First-principles data

| formula | space group | case | theory | remark | mean electron effective mass [electron masses] | experiment |
|---|---|---|---|---|---|---|
| Sn2SiGeO8 | Pmmm | -0.5% uniaxial strain along [100] | DFT-r2SCAN | - | 0.26 | - |
| In₃GaSe₃S | - | atomically thin sheet, in-plane strain: +0.75%, biaxial | DFT-PBE | - | 0.19 | - |
| SiGe₅N₈ | Pm | (001) biaxial strain, ε = +1.5% | DFT (LDA) | - | 0.30 | - |
| Li₈HfO₆ | R3̄ | - | DFT-PBEsol | doubtful | 1.49 | - |
| Sb₄SeTe₅ | Cm | - | r2SCAN+D3(BJ) | - | 0.13 | - |
| Tl₃SbTe₃ | R3m | applied [11̄00]–[0001] shear of +1.5% | PW91 | - | 0.20 | - |
| β-Si₃N₄ | - | [11̄00] axis strained uniaxially by +1.2% | DFT-PBE | - | 0.51 | Si3N4 (amorphous): electron mass = 0.5 m_e (film, approximate value) |
| Ba₃SnTi₂O₉ | Cmmm | - | DFT-PBEsol | - | 2.25 | - |
| ZrSe₂ | Pca2₁ | - | DFT-PBE | - | 1.20 | - |
| PbGeTi2O6 | P4/mmm | - | PBE+U | - | 0.28 | - |
| La₂ScAlO₆ | Fm3̄m | - | DFT-r2SCAN | - | 0.61 | - |
| CsTlGe₂Cl₆ | P4/mmm | - | DFT-PBEsol | doubtful: the result may have an error that comes from the set-up or the analysis | 0.12 | - |
| Sc₅In₂N₇ | R3̄m | - | DFT-PBE | - | 0.50 | - |
| GeSiN₂O | Cm | -2.25% (100) biaxial strain, out-of-plane dimension fixed | DFT-PBEsol | - | 0.42 | - |
| HfZr₃O₈ | Amm2 | (010) biaxial strain, ε = -0.5% | rSCAN | - | 0.87 | - |
| LaAlNb₂O₈ | C2 | - | DFT-PBE | - | 2.54 | - |
| ZnCdIn₄Se₈ | C2 | [001] axis strained uniaxially by +1% | DFT-r2SCAN | - | 0.15 | - |
| Mg₃Cd₃Zn₂S₈ | C2/m | under 6 GPa | vdW-DF-cx | doubtful | 0.27 | - |
| ZnSnO₃ | R32 | - | DFT-PBE | - | 0.17 | - |
| 33R-SiC | - | [112̄0] axis strained uniaxially by +3% | DFT-r2SCAN | doubtful: the result may have an error that comes from the set-up or the analysis | 0.45 | unstrained SiC (phase not stated): electron mass = 0.6 m_e |
| Ga₂AsCl | Pmn2₁ | - | DFT-PBEsol | doubtful | 0.43 | - |
| SnGeO₄ | Pmn2₁ | applied [001]–[100] shear of +2.25% | DFT-PBE | doubtful: the differences between the cells may be largely numerical noise or rounding | 0.17 | - |
| GeSiO₄ | Cm | -3% (100) biaxial strain, out-of-plane dimension fixed | DFT-PBEsol | - | 0.64 | - |
| CsKAgScCl₆ | F4̄3m | - | r2SCAN+rVV10 | doubtful | 2.92 | - |